We ran DFT (r2SCAN) on CaScAu2Ga2 (space group P-3m1, trigonal) and found that its ΔE_f is -0.81 eV atom⁻¹. When Al8Ge (space group I4/mmm, tetragonal) is calculated with DFT (r2SCAN), the ΔE_f is 0.07 eV atom⁻¹. When Sc6ZnSb2 (space group P-62m, hexagonal) is calculated with DFT (r2SCAN), the ΔE_f is -0.68 eV atom⁻¹. We ran r²SCAN+rVV10 on AmCl5 (space group P-1, triclinic) and found that its ΔE_f is -1.60 eV atom⁻¹. We ran DFT (r2SCAN) on La5PdIn4 (space group P4/mmm, tetragonal) and found that its ΔE_f is -0.66 eV atom⁻¹. We ran r²SCAN+rVV10 on C15H13BrCl2N2O3 (space group P-1, triclinic) and found that its ΔE_f is -0.24 eV atom⁻¹. We ran DFT (r2SCAN) on La2Pd3Ga2 (space group Cmcm, orthorhombic) and found that its ΔE_f is -0.87 eV atom⁻¹. We ran r²SCAN+rVV10 on CsBeVSe3 (space group Cmcm, orthorhombic) and found that its ΔE_f is -1.12 eV atom⁻¹.